single Si adatom on clean NiSi(010) (Pnma setting with b as the shortest axis) by r2SCAN+rVV10 (remark: not checked against measurements; the thin slab distorts; the surface is metastable, as it has a lower form) → energy of adsorption from the free atom (negative for stable adsorption) -5.431 eV
amorphous SiO2 after drying, with 1.4 free OH/nm² and exposed, strained Si centers, In atom (in C2H6In; bonded to 2 C, and to O of the surface) of reacted InMe3 (split into C2H6In (on O) and CH3 (on Si)), adsorbate coverage of 0.69 per nm² by HSE06 ΔSCF on r2SCAN+rVV10 geometries (remark: not checked against measurements; one small patch, and a learned potential made the glass; the surface is metastable, as it has a lower form; other products may be lower) → In 3d5/2 BE shift (ref. In with 3 C neighbors in InMe3 gas) 0.61 eV
a-InGaZnO4 at a low density of 5.24 g/cm³, O atom (bonded to 2 In and 2 Zn; 3.11 Å from the defect) at interstitial H (charge +1; as a hydroxyl; nearest metals In at 2.6 Å, Zn at 2.6 Å, Ga at 2.7 Å, In at 2.8 Å and Zn at 2.8 Å) by LAK on r2SCAN geometries (remark: such values missed their lab check; a learned potential made the glass) → electric quadrupole coupling constant C_Q of the O-17 nucleus -3.29 MHz
gaseous RuOF⁻, quintet, anion of: fluorooxoruthenium by ωB97X-D3(BJ) (remark: a ground state's spin is unsure) → net Hirshfeld charge on the Ru atom 0.13 e, net Hirshfeld charge on the O atom -0.61 e, net Hirshfeld charge on the F atom -0.51 e, Ru Hirshfeld spin population 3.31, O Hirshfeld spin population 0.59, F Hirshfeld spin population 0.10
hydroxylated m-HfO2(-111) with terminal and bridging OH coverages of 2.3 and 2.3 nm⁻², surface Hf atom (bonded to 7 O; 1.8 Å below the adsorbate-free surface's top heavy atom) beside reacted tBuCOOH (split into C5H9O2 (on Hf) and H (on O)), adsorbate coverage of 0.76 per nm² by PBEsol ΔSCF on r2SCAN+rVV10 geometries (remark: its lab check passed, but had no case like this; other products may be lower; less sure for a transition metal in a compound) → ΔBE(Hf 4f7/2) vs. the substrate peak 0.15 eV
clean Cu(111), reaction Hf(NMe2)4 → C8H23HfN4* + H* (by C-H scission; Hf(NMe2)4 = tetrakis(dimethylamido)hafnium) at a full inhibitor layer of pivalic acid (bound by tBuCOOH → C5H9O2* + ½ H2; 3.4 per nm²), cell footprint 1.48 nm² by r2SCAN+rVV10 (remark: not checked against measurements; the inhibitors move aside, over an unknown barrier) → apparent barrier (transition state vs. separated reactants) 0.92 eV, barrier height measured from the adsorbed state 1.54 eV
sinoite (Si2N2O), Zn_{Si} defect, charge +1, spin 3/2, about C1 symmetry, nucleus: Si with 1 O at 1.61 Å and 3 N at 1.70 to 1.74 Å, 1.74 Å from the atom with the most spin, mean of 3 alike by r2SCAN on HSE06 geometries (remark: not fully relaxed; the isotropic part lacks core polarization) → Fermi-contact hyperfine coupling a for silicon-29 10.3 MHz, ²⁹Si anisotropic hyperfine parameter b (with A∥ = a + 2b) 0.16 MHz
clean Ru(0001), reaction triazole → C2H2N3* + H* (by C-H scission; triazole = 1,2,4-triazole), cell footprint 1.01 nm² by RPBE//r2SCAN+rVV10 (remark: r2SCAN+rVV10 missed its lab check on barriers) → barrier height measured from the adsorbed state -0.18 eV, apparent barrier (transition state vs. separated reactants) -0.01 eV
amorphous indium-zinc oxide (1:1 In:Zn), In atom (bonded to 6 O; 3.87 Å from the defect) at an O vacancy (charge +2; the missing O was bonded to 2 In and 1 Zn; nearest metals In at 2.0 Å, In at 2.1 Å, Zn at 2.8 Å, Zn at 3.3 Å and Zn at 3.5 Å) by LAK on r2SCAN geometries (remark: such values missed their lab check, which had only other elements; a learned potential made the glass) → QCC C_Q for In-115 -148 MHz
vacant O site near the boundary between non-crystalline SiO2 and non-crystalline InGaZnO4 (model 2), 6.6 Å into the amorphous InGaZnO4 from interface 1, total charge 0, reaction: the O vacancy + H2 → 2 H on its cations by HSE06 (remark: one path at one site in one model; not checked against measurements) → forward energy barrier 1.25 eV, reverse reaction barrier 1.94 eV, energy difference between final and initial states, E_f − Ei -0.69 eV
a-Si3N4 with 4.3 NH2/nm² and 4.3 NH/nm², tetrakis(dimethylamido)titanium adsorbed on a full inhibitor layer of acetic acid (bound by AcOH + NH2* → C2H3O2* + NH3; 4.3 per nm²), cell footprint 1.16 nm², gas pressure set to 10 Pa by transition-state theory on HSE06-D3(BJ)//r2SCAN+rVV10 (remark: not checked against measurements; one patch of a glass that a learned potential made; the slab has a lower form; with estimated vibrations) → log10 of the equilibrium site occupancy (fraction of sites) by the intact molecule at 250 °C, neglecting reactions -7.7
amorphous indium-gallium oxide (1:1 In:Ga), O atom (bonded to 1 In and 2 Ga; 3.11 Å from the defect) at an O vacancy (charge 0; the missing O was bonded to 1 In and 3 Ga; nearest metals In at 1.5 Å, Ga at 1.6 Å, Ga at 2.7 Å, Ga at 2.7 Å and Ga at 3.1 Å) by r2SCAN (remark: such values missed their lab check; a learned potential made the glass; includes a lasting rearrangement of the glass) → electric quadrupole coupling constant C_Q of the O-17 nucleus 4.24 MHz, η (EFG) 0.60
Ca-Zn-Sn compound CaZnSn (P63mc, #186), r2SCAN-relaxed structure by r2SCAN + Boltzmann transport with a constant mean free path (remark: not checked against measurements) → transverse orbital magnetoresistance ratio averaged over three axes for field times mean free path of 100 T nm 2.1 %, transverse orbital magnetoresistance ratio averaged over three axes for field times mean free path of 1000 T nm 120 %, longitudinal orbital magnetoresistance Δρ/ρ at Bℓ = 100 T nm, averaged over three axes 0.28 %, longitudinal orbital magnetoresistance Δρ/ρ at Bℓ = 1000 T nm, averaged over three axes 6.3 %
the reaction H2* + Br* → HBr* + H* on Mo(321) by optB88-vdW//rev-vdW-DF2 (remark: not checked against measurements) → reaction energy with each species adsorbed separately 1.67 eV
atomic silicon adsorbed as a layer on Ni(111), 0.85 nm² of surface per periodic cell by RPBE//rev-vdW-DF2 (remark: not checked against measurements) → mean reaction energy per adsorbate for forming the adlayer from SiH4(g) and H2(g), at 1.2 nm⁻² -0.43 eV, mean reaction energy per adsorbate for forming the adlayer from SiH4(g) and H2(g), at 11.8 nm⁻² -0.67 eV, mean reaction energy per adsorbate for forming the adlayer from SiH4(g) and H2(g), at 13.0 nm⁻² -0.61 eV, mean reaction energy per adsorbate for forming the adlayer from SiH4(g) and H2(g), at 14.2 nm⁻² -0.59 eV, mean reaction energy per adsorbate for forming the adlayer from SiH4(g) and H2(g), at 18.9 nm⁻² -0.25 eV
Rh-Ga compound RhGa3 (Cmcm, #63), r2SCAN-relaxed structure, a < c < b by HSE06 → average Fermi velocity 7.50 ×10⁵ m/s
aqueous-phase scission of the zirconium–oxygen bond in Zr(OH)3-OZr(OH)3 (a molecular model for ZrO2) by HCl, extra explicit H2O: 3, etchant: 1 mol/L, preassociated, pathway: metal binds incoming ligand first by ωB97M-V/SMD//B3LYP-D4 (remark: this method missed its lab check; the metal has fewer neighbors than in many solids, so may react far more easily than its film; the metal may hold too few waters; ωB97M-V's barriers on metals are below measured ones; forms with a further bridge, which can be much lower, were left out) → electronic part (gas phase) of the Gibbs activation barrier at 25 °C 78.0 kJ/mol, continuum solvation contribution to the Gibbs energy of activation at 25 °C -26.5 kJ/mol, ZPE contribution to ΔG‡ at 25 °C -2.5 kJ/mol, thermal enthalpy contribution to the Gibbs free energy of activation at 25 °C -2.9 kJ/mol, −TΔ‡S (25 °C) 4.2 kJ/mol
solid Sn(OCH2tBu)2, molecules joined by long bonds, space group P1, 2 formula units per primitive cell by r2SCAN+rVV10//rev-vdW-DF2 (remark: the same calculation in rev-vdW-DF2 missed its lab check on differences between like compounds; melting and decomposition are ignored; the molecule's bonding changes as it leaves the crystal) → base-10 logarithm of the vapor pressure in Pa at 25 °C -13.2, base-10 logarithm of the vapor pressure in Pa at 225 °C -0.6, base-10 logarithm of the vapor pressure in Pa at 275 °C 1.1, base-10 logarithm of the vapor pressure in Pa at 325 °C 2.5, sublimation point at 1 Torr 585 K
Zn2SnO4 (P4122), Sb on Sn's site by r2SCAN with HSE06 band edges + a hydrogenic model with r2SCAN's band mass (remark: the host's gap may be too narrow; this method missed its lab check) → transition level ε(+1/0) measured from the VBM 3.24 eV, transition level ε(+1/0) measured down from the CBM 0.03 eV
a regular O atom near the interface of amorphous Al2O3 on amorphous InGa3Zn2O8, 6.5 Å into the amorphous InGa3Zn2O8 from interface 2, total charge +1, reaction: O-H → H on another O, sought towards the channel's middle by HSE06 + transition-state theory with a kT/h prefactor (remark: one path at one site in one model; not checked against measurements) → common logarithm of the zero-point-corrected back-reaction rate in s⁻¹ at 125 °C 9.6, common logarithm of the zero-point-corrected back-reaction rate in s⁻¹ at 400 °C 11.2
rutile TiO2 with 2 Al for Ti and 1 O vacancy in 16 formula units, lowest arrangement found, (101) film clamped to the lattice of MoO2, space group P1, the ideal rutile cell's axes, single domain at 0 K and fixed strain by PBEsol (remark: the same calculation in r2SCAN+rVV10 missed its lab check; the rutile cell can't hold a distortion that may lower it; for one orientation of the dopants; the cell is polar, so this may be a frozen ferroelectric's response; undoped rutile TiO2 comes out much too soft) → directionally averaged static relative permittivity εr 141, static out-of-plane permittivity 116, a-axis static dielectric constant 136, εb(0) 156, static dielectric constant along c 131
gas-phase negative ion formation via e⁻ + ScCl2Br → ScClBr + Cl⁻ by PBE0-D3(BJ)//ωB97X-D3(BJ) (remark: not checked against measurements) → thermochemical threshold Eth(0 K) 1.64 eV
GaN(10-10), with one NH2 on each top Ga and one H on each top N, reaction N-GaMe2* + NH2 → N-GaMe(CH2)* + NH3 (hydrogen abstraction by a radical; following N-H* + GaMe3 → N-GaMe2* + CH4; the grafted Ga is bonded to one N and one NH2 of the surface), 0.99 nm² cell by transition-state theory on r2SCAN+rVV10 (remark: not checked against measurements) → log10 of the first-order rate constant in s⁻¹ for barrier crossing from the adsorbed state at 300 °C 9.7, log10 of the first-order rate constant in s⁻¹ for barrier crossing from the adsorbed state at 400 °C 9.8
amorphous WO3 with 4.1 × 10¹⁴ OH/cm² (model of W native oxide), reaction O-[C3H9Si]* + HfCl4 → O-HfCl3* + [C3H9Si]Cl at a full inhibitor layer of (dimethylamino)trimethylsilane (bound by SiMe3(NMe2) + H* → SiC3H9* + C2H7N; 2.7 per nm²), cell footprint 1.46 nm², gas pressure set to 10 Pa by transition-state theory on optB88-vdW//r2SCAN+rVV10 (remark: not checked against measurements; from a constrained structure, not a true saddle; one patch of a glass that a learned potential made; with estimated vibrations) → base-10 logarithm of the unimolecular rate constant from the adsorbed state in s⁻¹ at 250 °C -8.5